Simulation summary

IrNi2Sb6 (space group P-31m) by optPBE-vdW (remark: doubtful: it includes the strain energy of another functional's geometry) -> ΔEf -0.16 eV per atom
Sr2Pd4InGa (space group C2/c) by LDA (remark: doubtful: it includes the strain energy of another functional's geometry) -> ΔEf -0.68 eV per atom
BaBi2O6 (space group P-31m) by r²SCAN+rVV10 -> ΔEf -1.55 eV per atom
Bi4YIn3O12 (space group P1) by r²SCAN -> ΔEf -1.82 eV per atom
Mo2S3Te (space group C2/m), sheet, 1 layer by rVV10 -> ΔEf -0.66 eV per atom
Ta4Se3S5 (space group Cm) by HSE06+D3(BJ) -> ΔEf -1.11 eV per atom
CsRb3Cd2Sn2 (space group Pm) by HSE06 (remark: doubtful: it includes the strain energy of another functional's geometry) -> ΔEf -0.21 eV per atom
Nb2V2C3 (space group C2/m) by PET-MAD-S 1.6 (machine-learned potential) -> ΔEf -0.69 eV per atom
CaBi2O6 (space group P-31m) by HSE06 -> ΔEf -1.29 eV per atom
AuGaSe2 (space group I-42m) by r²SCAN -> ΔEf -0.42 eV per atom
InBiS (space group C2/m) by optB88-vdW (remark: doubtful: it includes the strain energy of another functional's geometry) -> ΔEf -0.40 eV per atom
Hg3Zn3Se4Te2 (space group Cm) by PBEsol -> ΔEf -0.34 eV per atom
CsLiCdO2 (space group P-1) by BLYP+D3(BJ) (remark: doubtful: it includes the strain energy of another functional's geometry) -> ΔEf -1.66 eV per atom
LaY3Ru4Pb4Si4 (space group Cm) by PET-OMat-S (machine-learned potential) -> ΔEf -0.60 eV per atom
Pt2SnBi (space group P-6m2) by r²SCAN-L (remark: doubtful: it includes the strain energy of another functional's geometry) -> ΔEf -0.38 eV per atom
Ga4Al2AsSb5 (space group C2) by PET-OMAD-S (machine-learned potential) -> ΔEf -0.15 eV per atom